Relaxed structures from a DFT study of SiH2CH3 adsorbed on Ni/Si-terminated NiSi(010) (axes b < a < c)

They can include metastable forms and reference structures, such as a clean host or a free molecule. Learned potentials proposed many of the starting structures, and made any amorphous part.

A slab (CH5Ni40Si41), relaxed in rev-vdW-DF2 with the first 32 atoms held:
87
Lattice="11.2008 0 0 -5.6004 10.3126 0 0 0 25" pbc="T T F"
Ni 1.742 0.04 6
Ni 7.342 0.04 6
Si -0.473 0.931 6
Si 5.128 0.931 6
Ni 1.058 2.618 6
Ni 6.659 2.618 6
Si 3.273 3.509 6
Si 8.873 3.509 6
Ni 1.742 5.196 6
Ni 7.343 5.196 6
Si -0.473 6.087 6
Si 5.128 6.087 6
Ni 1.058 7.774 6
Ni 6.659 7.774 6
Si -2.328 8.666 6
Si 3.273 8.666 6
Si 2.328 1.647 7.682
Si 7.928 1.647 7.682
Ni -1.058 2.538 7.682
Ni 4.542 2.538 7.682
Si 0.473 4.225 7.682
Si 6.073 4.225 7.682
Ni -1.742 5.117 7.682
Ni 3.858 5.117 7.682
Si -3.273 6.803 7.682
Si 2.328 6.803 7.682
Ni -1.058 7.695 7.682
Ni 4.542 7.695 7.682
Si 0.473 9.382 7.682
Si 6.073 9.382 7.682
Ni -1.742 10.273 7.682
Ni 3.858 10.273 7.682
Si -0.445 0.934 9.345
Si 5.129 0.939 9.348
Si 8.868 3.515 9.335
Ni 1.758 5.204 9.343
Ni 7.349 5.201 9.329
Si -0.447 6.09 9.333
Si 5.143 6.108 9.34
Si -2.34 8.674 9.34
Ni 1.747 0.049 9.351
Ni 7.333 0.052 9.395
Ni 1.068 2.627 9.363
Ni 6.654 2.628 9.361
Si 3.271 3.495 9.36
Ni 1.058 7.794 9.365
Ni 6.659 7.801 9.378
Si 3.266 8.678 9.358
Si 7.965 1.674 11.029
Ni -1.054 2.558 11
Si 0.482 4.237 11.025
Si 6.054 4.219 11.02
Ni -1.706 5.109 11.008
Ni 3.872 5.129 10.986
Si -3.28 6.729 11.01
Si 2.345 6.803 11.031
Ni -1.072 7.678 10.997
Ni 4.528 7.716 11.037
Ni -1.744 10.264 11.016
Ni 3.892 10.297 11.021
Si 2.324 1.615 11.064
Ni 4.518 2.524 11.057
Si -5.107 9.421 11.102
Si 0.416 9.396 11.065
Ni 7.325 0.111 12.53
Ni 6.628 7.749 12.534
Si -2.487 8.557 12.536
Ni 1.072 2.685 12.569
Ni 6.687 2.673 12.561
Ni 1.749 5.241 12.578
Ni 7.327 5.197 12.582
Ni 1.051 7.808 12.555
Si 3.163 8.679 12.639
Si -0.399 0.96 12.659
Si 5.162 0.975 12.741
Si 3.226 3.534 12.658
Si 8.829 3.494 12.685
Si 5.172 6.019 12.675
Si -0.395 6.059 12.666
Ni 1.787 0.088 12.769
H 2.127 0.397 14.35
Si 3.716 0.483 14.556
H -1.529 9.42 15.048
H 3.396 2.682 15.703
C 3.798 1.701 15.993
H 4.848 1.832 16.297
H 3.224 1.324 16.853

A slab (CH5Ni40Si41), relaxed in rev-vdW-DF2 with the first 32 atoms held:
87
Lattice="11.2008 0 0 -5.6004 10.3126 0 0 0 25" pbc="T T F"
Ni 1.742 0.04 6
Ni 7.342 0.04 6
Si -0.473 0.931 6
Si 5.128 0.931 6
Ni 1.058 2.618 6
Ni 6.659 2.618 6
Si 3.273 3.509 6
Si 8.873 3.509 6
Ni 1.742 5.196 6
Ni 7.343 5.196 6
Si -0.473 6.087 6
Si 5.128 6.087 6
Ni 1.058 7.774 6
Ni 6.659 7.774 6
Si -2.328 8.666 6
Si 3.273 8.666 6
Si 2.328 1.647 7.682
Si 7.928 1.647 7.682
Ni -1.058 2.538 7.682
Ni 4.542 2.538 7.682
Si 0.473 4.225 7.682
Si 6.073 4.225 7.682
Ni -1.742 5.117 7.682
Ni 3.858 5.117 7.682
Si -3.273 6.803 7.682
Si 2.328 6.803 7.682
Ni -1.058 7.695 7.682
Ni 4.542 7.695 7.682
Si 0.473 9.382 7.682
Si 6.073 9.382 7.682
Ni -1.742 10.273 7.682
Ni 3.858 10.273 7.682
Si -0.428 0.967 9.303
Ni 6.629 2.628 9.348
Si 8.865 3.542 9.338
Si 5.151 6.063 9.339
Si 3.212 8.656 9.303
Ni 1.777 0.049 9.364
Ni 7.312 0.049 9.384
Si 5.095 0.926 9.384
Ni 1.079 2.646 9.354
Si 3.286 3.504 9.37
Ni 1.746 5.209 9.373
Ni 7.343 5.213 9.366
Si -0.475 6.097 9.361
Ni 1.034 7.781 9.354
Ni 6.678 7.779 9.375
Si -2.314 8.672 9.361
Ni 4.517 7.674 10.895
Ni 3.866 10.297 10.867
Si 7.961 1.706 10.978
Ni -1.076 2.569 10.99
Si 0.483 4.22 11.044
Si 6.047 4.197 11.036
Ni 3.861 5.108 11.033
Si 5.999 9.406 10.958
Si 2.337 1.62 11.053
Ni 4.511 2.51 11.104
Ni -1.716 5.14 11.053
Si -3.273 6.813 11.095
Si 2.34 6.857 11.078
Ni -1.087 7.694 11.065
Si 0.463 9.337 11.057
Ni -1.708 10.237 11.149
Ni 7.524 0.039 12.456
Ni 1.611 0.075 12.536
Ni 6.509 7.842 12.504
Ni 1.006 2.609 12.559
Ni 6.69 2.62 12.56
Ni 1.778 5.246 12.576
Ni 7.309 5.208 12.569
Si -0.291 6.114 12.598
Si 10.672 0.883 12.655
Si 3.134 3.458 12.701
Si 8.808 3.488 12.679
Si 5.165 6.047 12.663
Si -2.529 8.655 12.73
Si 3.455 8.668 12.682
Si 5.215 0.901 12.779
Ni 1.191 7.889 12.79
H -1.934 8.322 14.073
H 0.351 8.199 14.245
Si 0.686 9.765 14.247
H 7.115 0.94 16.043
C 1.292 10.179 15.973
H 2.207 9.61 16.19
H 0.528 9.922 16.722

A slab (CH5Ni40Si41), relaxed in rev-vdW-DF2 with the first 32 atoms held:
87
Lattice="11.2008 0 0 -5.6004 10.3126 0 0 0 25" pbc="T T F"
Ni 1.742 0.04 6
Ni 7.342 0.04 6
Si -0.473 0.931 6
Si 5.128 0.931 6
Ni 1.058 2.618 6
Ni 6.659 2.618 6
Si 3.273 3.509 6
Si 8.873 3.509 6
Ni 1.742 5.196 6
Ni 7.343 5.196 6
Si -0.473 6.087 6
Si 5.128 6.087 6
Ni 1.058 7.774 6
Ni 6.659 7.774 6
Si -2.328 8.666 6
Si 3.273 8.666 6
Si 2.328 1.647 7.682
Si 7.928 1.647 7.682
Ni -1.058 2.538 7.682
Ni 4.542 2.538 7.682
Si 0.473 4.225 7.682
Si 6.073 4.225 7.682
Ni -1.742 5.117 7.682
Ni 3.858 5.117 7.682
Si -3.273 6.803 7.682
Si 2.328 6.803 7.682
Ni -1.058 7.695 7.682
Ni 4.542 7.695 7.682
Si 0.473 9.382 7.682
Si 6.073 9.382 7.682
Ni -1.742 10.273 7.682
Ni 3.858 10.273 7.682
Si 5.15 0.939 9.331
Ni 6.661 2.632 9.348
Si 3.271 3.516 9.345
Si -0.467 6.092 9.339
Ni 1.053 7.782 9.329
Ni 6.645 7.786 9.344
Si -2.353 8.662 9.33
Si 3.26 8.69 9.34
Ni 1.742 0.056 9.361
Ni 7.347 0.065 9.378
Si -0.469 0.948 9.363
Ni 1.068 2.634 9.396
Si 8.854 3.51 9.354
Ni 1.745 5.2 9.364
Ni 7.338 5.2 9.368
Si 5.135 6.074 9.357
Ni 4.548 2.523 11
Ni -1.097 2.56 11.045
Si 0.435 4.245 11.034
Ni -1.748 5.137 11.013
Si -3.284 6.816 11.031
Si 2.347 6.8 11.019
Ni -1.094 7.684 11.009
Ni 4.531 7.71 10.982
Si 0.476 9.311 11.005
Si 6.06 9.383 11.03
Ni -1.731 10.255 10.976
Ni 3.875 10.302 11.049
Si 2.39 1.665 11.063
Si 7.893 1.686 11.114
Si 6.071 4.188 11.064
Ni 3.884 5.108 11.052
Ni 7.361 0.01 12.537
Si 5.266 0.811 12.534
Ni 1.097 2.692 12.538
Ni 1.761 0.074 12.557
Si -0.347 0.95 12.637
Ni 1.723 5.246 12.554
Ni 7.312 5.262 12.568
Ni 1.072 7.781 12.578
Ni 6.653 7.827 12.581
Si 8.77 3.537 12.668
Si 3.263 3.555 12.749
Si -0.414 6.071 12.678
Si 5.166 6.126 12.653
Si -2.399 8.636 12.673
Si 3.224 8.597 12.672
Ni 6.578 2.66 12.796
H 6.331 2.878 14.389
Si 4.748 3.178 14.576
H 3.931 0.861 15.165
H 4.891 4.424 15.399
C 4.143 1.794 15.706
H 3.209 2.122 16.189
H 4.888 1.582 16.487

A slab (CH5Ni40Si41), relaxed in rev-vdW-DF2 with the first 32 atoms held:
87
Lattice="11.2008 0 0 -5.6004 10.3126 0 0 0 25" pbc="T T F"
Ni 1.742 0.04 6
Ni 7.342 0.04 6
Si -0.473 0.931 6
Si 5.128 0.931 6
Ni 1.058 2.618 6
Ni 6.659 2.618 6
Si 3.273 3.509 6
Si 8.873 3.509 6
Ni 1.742 5.196 6
Ni 7.343 5.196 6
Si -0.473 6.087 6
Si 5.128 6.087 6
Ni 1.058 7.774 6
Ni 6.659 7.774 6
Si -2.328 8.666 6
Si 3.273 8.666 6
Si 2.328 1.647 7.682
Si 7.928 1.647 7.682
Ni -1.058 2.538 7.682
Ni 4.542 2.538 7.682
Si 0.473 4.225 7.682
Si 6.073 4.225 7.682
Ni -1.742 5.117 7.682
Ni 3.858 5.117 7.682
Si -3.273 6.803 7.682
Si 2.328 6.803 7.682
Ni -1.058 7.695 7.682
Ni 4.542 7.695 7.682
Si 0.473 9.382 7.682
Si 6.073 9.382 7.682
Ni -1.742 10.273 7.682
Ni 3.858 10.273 7.682
Ni 7.36 0.042 9.346
Si -0.451 0.923 9.341
Si 5.163 0.956 9.328
Ni 1.058 2.631 9.346
Si 3.268 3.519 9.345
Si 8.862 3.539 9.347
Si 5.132 6.098 9.346
Ni 1.055 7.782 9.342
Si -2.352 8.651 9.348
Ni 1.744 0.041 9.37
Ni 6.668 2.654 9.381
Ni 1.744 5.207 9.356
Ni 7.337 5.223 9.366
Si -0.474 6.089 9.359
Ni 6.654 7.781 9.359
Si 3.274 8.657 9.358
Si 7.951 1.611 11.024
Si 2.342 1.665 11.026
Ni -1.059 2.536 10.982
Ni 4.535 2.559 11.02
Si 0.468 4.222 11.036
Ni 3.855 5.119 11.013
Si 2.31 6.807 11.04
Ni -1.078 7.697 11.01
Si 0.464 9.37 11.018
Ni -1.722 10.301 10.956
Ni 3.896 10.268 11.028
Si 6.076 4.274 11.097
Ni -1.735 5.127 11.061
Si -3.301 6.788 11.111
Ni 4.529 7.696 11.062
Si 6.099 9.327 11.082
Ni 6.662 2.619 12.538
Ni 1.769 0.098 12.566
Ni 7.319 0.065 12.573
Si 5.179 0.899 12.643
Ni 1.06 2.657 12.578
Si 8.798 3.426 12.627
Ni 1.744 5.228 12.581
Si 5.088 6.083 12.646
Ni 1.045 7.822 12.59
Si -2.316 8.729 12.633
Si -0.384 0.92 12.654
Si 3.193 3.483 12.672
Si -0.376 6.068 12.662
Si 3.179 8.656 12.677
Ni 7.368 5.197 12.752
Ni 6.739 7.845 12.757
H 7.694 5.464 14.408
H 6.679 7.8 14.51
Si 6.303 6.259 14.566
C 5.684 5.887 16.293
H 5.439 4.817 16.365
H 4.776 6.47 16.497
H 6.448 6.13 17.045

A slab (CH5Ni40Si41), relaxed in rev-vdW-DF2 with the first 32 atoms held:
87
Lattice="11.2008 0 0 -5.6004 10.3126 0 0 0 25" pbc="T T F"
Ni 1.742 0.04 6
Ni 7.342 0.04 6
Si -0.473 0.931 6
Si 5.128 0.931 6
Ni 1.058 2.618 6
Ni 6.659 2.618 6
Si 3.273 3.509 6
Si 8.873 3.509 6
Ni 1.742 5.196 6
Ni 7.343 5.196 6
Si -0.473 6.087 6
Si 5.128 6.087 6
Ni 1.058 7.774 6
Ni 6.659 7.774 6
Si -2.328 8.666 6
Si 3.273 8.666 6
Si 2.328 1.647 7.682
Si 7.928 1.647 7.682
Ni -1.058 2.538 7.682
Ni 4.542 2.538 7.682
Si 0.473 4.225 7.682
Si 6.073 4.225 7.682
Ni -1.742 5.117 7.682
Ni 3.858 5.117 7.682
Si -3.273 6.803 7.682
Si 2.328 6.803 7.682
Ni -1.058 7.695 7.682
Ni 4.542 7.695 7.682
Si 0.473 9.382 7.682
Si 6.073 9.382 7.682
Ni -1.742 10.273 7.682
Ni 3.858 10.273 7.682
Si 5.152 0.937 9.337
Ni 1.045 2.631 9.344
Si 3.244 3.515 9.336
Ni 7.362 5.199 9.348
Si -0.456 6.079 9.348
Si 5.152 6.099 9.331
Ni 1.054 7.785 9.349
Si -2.343 8.681 9.347
Si 3.264 8.677 9.349
Ni 1.73 0.062 9.389
Ni 7.353 0.052 9.359
Si -0.48 0.945 9.355
Ni 6.67 2.631 9.352
Si 8.887 3.501 9.371
Ni 1.736 5.202 9.373
Ni 6.66 7.789 9.359
Ni 4.533 2.557 10.972
Si 6.062 4.238 11.014
Ni -1.71 5.112 11.034
Ni 3.878 5.139 10.981
Si -3.253 6.781 11.031
Si 2.329 6.808 11.034
Ni -1.067 7.689 10.999
Ni 4.515 7.695 11.016
Si 0.452 9.378 11.028
Si 6.035 9.374 11.041
Ni -1.722 10.298 11.002
Ni 3.86 10.281 11.049
Si 7.915 1.64 11.058
Si 2.328 1.7 11.063
Ni -1.069 2.525 11.095
Si 0.505 4.152 11.098
Ni 1.775 0.062 12.49
Ni 7.31 0.065 12.578
Si 5.188 0.916 12.649
Ni 6.612 2.673 12.573
Si 8.739 3.514 12.643
Ni 1.784 5.233 12.578
Ni 7.305 5.242 12.58
Si -0.363 6.069 12.637
Ni 1.051 7.815 12.576
Ni 6.66 7.798 12.552
Si -2.403 8.635 12.626
Si -0.38 0.88 12.675
Si 3.3 3.527 12.659
Si 5.171 6.073 12.671
Si 3.178 8.645 12.666
Ni 1.16 2.652 12.787
H 0.8 2.999 14.401
Si -0.148 1.767 14.788
H -1.327 2.505 15.343
H 1.647 0.297 15.668
C 0.746 0.76 16.094
H -5.51 10.272 16.467
H 1.04 1.395 16.943

A slab (CH5Ni40Si41), relaxed in rev-vdW-DF2 with the first 32 atoms held:
87
Lattice="11.2008 0 0 -5.6004 10.3126 0 0 0 25" pbc="T T F"
Ni 1.742 0.04 6
Ni 7.342 0.04 6
Si -0.473 0.931 6
Si 5.128 0.931 6
Ni 1.058 2.618 6
Ni 6.659 2.618 6
Si 3.273 3.509 6
Si 8.873 3.509 6
Ni 1.742 5.196 6
Ni 7.343 5.196 6
Si -0.473 6.087 6
Si 5.128 6.087 6
Ni 1.058 7.774 6
Ni 6.659 7.774 6
Si -2.328 8.666 6
Si 3.273 8.666 6
Si 2.328 1.647 7.682
Si 7.928 1.647 7.682
Ni -1.058 2.538 7.682
Ni 4.542 2.538 7.682
Si 0.473 4.225 7.682
Si 6.073 4.225 7.682
Ni -1.742 5.117 7.682
Ni 3.858 5.117 7.682
Si -3.273 6.803 7.682
Si 2.328 6.803 7.682
Ni -1.058 7.695 7.682
Ni 4.542 7.695 7.682
Si 0.473 9.382 7.682
Si 6.073 9.382 7.682
Ni -1.742 10.273 7.682
Ni 3.858 10.273 7.682
Ni 7.343 0.059 9.344
Si -0.483 0.94 9.346
Ni 1.046 2.622 9.332
Si 3.245 3.525 9.332
Si 5.16 6.088 9.338
Ni 1.047 7.779 9.345
Si 3.245 8.686 9.328
Ni 1.75 0.046 9.359
Si 5.131 0.918 9.354
Ni 6.652 2.626 9.358
Si 8.86 3.52 9.355
Ni 1.727 5.216 9.4
Ni 7.357 5.212 9.379
Si -0.478 6.088 9.354
Ni 6.687 7.789 9.396
Si -2.322 8.669 9.356
Ni 4.546 7.716 10.939
Si 2.343 1.635 11.018
Ni -1.11 2.53 11.028
Ni 4.519 2.535 10.969
Si 0.462 4.156 11.026
Si 6.04 4.214 11.025
Ni 3.87 5.134 11.004
Ni -1.056 7.682 11.038
Si 0.477 9.367 11
Si 6.038 9.432 11.02
Ni 3.843 10.292 11.036
Si 7.883 1.612 11.076
Ni -1.71 5.122 11.075
Si -3.219 6.824 11.097
Si 2.352 6.862 11.053
Ni -1.711 10.251 11.072
Ni 1.791 5.202 12.504
Ni 6.619 7.856 12.527
Ni 7.285 0 12.648
Ni 1.696 0.116 12.577
Ni 1.083 2.633 12.578
Ni 6.602 2.64 12.585
Si 8.732 3.477 12.647
Ni 7.298 5.226 12.552
Si -0.285 6.022 12.645
Si 5.188 6.103 12.628
Si 3.303 8.638 12.649
Si -0.432 0.936 12.707
Si 5.122 0.958 12.699
Si 3.233 3.456 12.663
Ni 1.092 7.845 12.748
Si -2.443 8.72 12.761
H 0.826 9.172 13.631
H -1.269 6.295 13.982
Si -0.731 7.908 14.135
C -0.586 7.949 16.01
H 0.163 7.219 16.347
H -0.257 8.954 16.312
H -1.553 7.731 16.483

A slab (CH5Ni40Si41), relaxed in rev-vdW-DF2 with the first 32 atoms held:
87
Lattice="11.2008 0 0 -5.6004 10.3126 0 0 0 25" pbc="T T F"
Ni 1.742 0.04 6
Ni 7.342 0.04 6
Si -0.473 0.931 6
Si 5.128 0.931 6
Ni 1.058 2.618 6
Ni 6.659 2.618 6
Si 3.273 3.509 6
Si 8.873 3.509 6
Ni 1.742 5.196 6
Ni 7.343 5.196 6
Si -0.473 6.087 6
Si 5.128 6.087 6
Ni 1.058 7.774 6
Ni 6.659 7.774 6
Si -2.328 8.666 6
Si 3.273 8.666 6
Si 2.328 1.647 7.682
Si 7.928 1.647 7.682
Ni -1.058 2.538 7.682
Ni 4.542 2.538 7.682
Si 0.473 4.225 7.682
Si 6.073 4.225 7.682
Ni -1.742 5.117 7.682
Ni 3.858 5.117 7.682
Si -3.273 6.803 7.682
Si 2.328 6.803 7.682
Ni -1.058 7.695 7.682
Ni 4.542 7.695 7.682
Si 0.473 9.382 7.682
Si 6.073 9.382 7.682
Ni -1.742 10.273 7.682
Ni 3.858 10.273 7.682
Ni 1.755 0.041 9.347
Si -0.443 0.954 9.325
Ni 1.062 2.64 9.342
Si 8.888 3.518 9.347
Ni 7.357 5.196 9.331
Si 5.158 6.105 9.331
Si 3.244 8.663 9.34
Ni 7.317 0.05 9.396
Si 5.126 0.938 9.355
Ni 6.654 2.628 9.36
Si 3.274 3.497 9.358
Ni 1.751 5.2 9.357
Si -0.458 6.099 9.354
Ni 1.045 7.792 9.378
Ni 6.676 7.8 9.398
Si -2.319 8.664 9.355
Ni 3.855 10.296 10.936
Si 2.323 1.633 11.001
Si 7.962 1.695 11.02
Ni -1.043 2.553 11.038
Si 6.056 4.215 11.017
Ni -1.692 5.111 11.027
Ni 3.883 5.12 10.966
Si -3.266 6.734 11.026
Si 2.36 6.794 11.026
Ni 4.529 7.706 11.01
Ni -1.742 10.264 11.036
Ni 4.512 2.514 11.076
Si 0.515 4.19 11.075
Ni -1.09 7.696 11.076
Si 0.42 9.398 11.094
Si 6.046 9.438 11.053
Ni 7.383 0.116 12.526
Ni 6.61 7.782 12.509
Ni 1.114 2.58 12.649
Ni 6.703 2.696 12.577
Ni 1.794 5.218 12.586
Ni 7.315 5.211 12.578
Ni 1.1 7.802 12.552
Si -2.513 8.601 12.641
Si 3.213 8.678 12.637
Ni 1.707 0.11 12.744
Si 10.697 0.898 12.652
Si 3.275 3.542 12.694
Si 8.832 3.518 12.703
Si 5.165 6.036 12.668
Si -0.338 6.053 12.655
Si 5.247 0.981 12.755
H 1.986 1.435 13.628
H -1.533 8.878 13.98
Si 3.531 0.181 14.129
C 3.387 0.223 16.003
H 3.06 1.229 16.305
H -2.965 9.807 16.341
H 4.353 0.003 16.478
